Calculated properties

tetragonal ordered Sc<sub>0.5</sub>Al<sub>0.5</sub>N [P4/mmm, tetragonal], on the lattice of ScGaN2; PET-OMAD-S (machine-learned potential); C<sub>44</sub> 180.2 GPa
tetragonal CsMn<sub>2</sub>P<sub>2</sub> [I4/mmm, tetragonal], +1.6% biaxial strain in the (001) plane, other dimensions held; DFT-PBEsol; total magnetic moment per atom 0.7 μB/atom
9R Li, -1% uniaxial strain along [0001]; BLYP; lowest zone-center optical phonon frequency (negative if imaginary) 115.3 1/cm
rhombohedral Mo<sub>2</sub>PTe<sub>2</sub> [R-3m, rhombohedral]; r2SCAN+rVV10; calculated E<sub>gap</sub> 0.0 eV
orthorhombic VO<sub>2</sub> [Pmc2<sub>1</sub>, orthorhombic]; DFT-r2SCAN (remark: not the ground state; doubtful: the cell's symmetry or starting geometry may have kept it from a lower structure); largest on-site spin moment 0.963 Bohr magnetons
HfWTi3C5 [R3m]; PET-OMat-S (machine-learned potential); lowest zone-center optical phonon frequency (negative if imaginary) 81.91 1/cm
monoclinic Sc<sub>2</sub>GeSiO<sub>7</sub> [Cm, monoclinic]; DFT-PBE; lowest zone-center optical phonon frequency (negative if imaginary) 97.20 1/cm; orientationally averaged electronic relative permittivity ε<sub>r</sub>,∞ 3.701; long-wavelength refractive index n<sub>∞</sub> averaged over polarisation directions 1.924
tetragonal PtAl<sub>2</sub> [I4/mmm, tetragonal], -1% biaxial strain in the (001) plane; DFT (LDA); electronic density of states near the Fermi level (within about 0.2 eV) 0.237 states/eV per atom; average v<sub>F</sub> 9.734 10⁵ m/s
trigonal MoSeTe [P-3m1, trigonal], +1% biaxial strain in the (0001) plane; rev-vdW-DF2; lattice parameter a 3.455 Å; unit-cell parameter c 13.55 Å; density 7.174 g cm⁻³; avg. NN distance r<sub>NN</sub> 2.614 Å; distance from molybdenum to the closest atom in its first coordination shell 2.558 Å; maximum distance from Mo to its first-shell neighbors 2.726 Å
Ge3Si13 [Cm], -2% uniaxial strain along [100]; Tersoff (force field); volume per atom 20 A^3/atom
tetragonal AlS [I4/mcm, tetragonal], at 2 GPa; DFT-PBEsol (remark: doubtful); electronic density of states near the Fermi level (within about 0.2 eV) 0.078 states/eV per atom
hexagonal W<sub>2</sub>TaN<sub>3</sub> [P-6m2, hexagonal]; SevenNet-l3i5 (machine-learned potential); volume per atom 10 A^3/atom